Al2Ga2InAs5 (Cm), (010)-oriented surface, 6.2 Å film by PBE+D3(BJ) → ionisation energy 5.13 eV
stannic selenide (Fd-3m) by PBE → unit cell dimension a 11.04 Å, theoretical density 5.462 g cm⁻³, mean nearest-neighbour distance 2.747 Å, minimum nearest-neighbour distance 2.747 Å [observed: SnSe2 (trigonal, P-3m1): density = 6.01 g/cm³]
GeSiO4 (Pmmm) by PBEsol → mean atomic volume 8.6 Å³/atom
kesterite CZGeSe by MACE-MPA-0 (machine-learned potential) → c44 32.82 GPa